Computed values

defect complex of an oxygen vacancy and an added nitrogen atom near the a-Al2O3/a-InGaZnO4 heterointerface, 1.6 angstroms inside the InGaZnO4 (amorphous) from interface 2 | r²SCAN (remark: one site in one model; includes a wider rearrangement of the stack; a lower structure may be missing; an unsure charge correction; not checked against measurements) | N binding energy with E_F at the valence band edge of a-InGaZnO4 (free-atom reference, positive = bound) 2.83 eV | binding energy of N relative to a free N atom (positive if bound), Fermi level at midgap of amorphous InGaZnO4 1.78 eV
an O vacancy with added N near the interface of amorphous SiO2 on amorphous InGaZnO4 (model 2), 6.6 Å into the amorphous InGaZnO4 from interface 1 | HISS (remark: one site in one model; a nearby site is lower; a lower state of another sort isn't counted; a lower structure may be missing; includes a wider rearrangement of the stack; not checked against measurements) | nitrogen binding energy (positive when bound, relative to the free atom) for a charge-conserving reaction at q = +2 3.93 eV
defect complex of an oxygen vacancy and an added nitrogen atom near the a-Al2O3/a-InGaZn4O7 heterointerface, 6.4 angstroms inside the InGaZn4O7 (amorphous) from interface 1 | r²SCAN (remark: one site in one model; a lower structure may be missing; not checked against measurements) | binding energy of N relative to a free N atom (positive if bound), Fermi level at midgap of amorphous InGaZn4O7 2.87 eV
defect complex of an oxygen vacancy and an added nitrogen atom near the a-Al2O3/a-InGa3Zn2O8 heterointerface, 4.9 angstroms inside the InGa3Zn2O8 (amorphous) from interface 1 | r²SCAN (remark: one site in one model; not checked against measurements) | nitrogen binding energy (positive when bound, relative to the free atom) for a charge-conserving reaction at q = +1 3.35 eV | nitrogen binding energy (positive when bound, relative to the free atom) for a charge-conserving reaction at q = 0 4.17 eV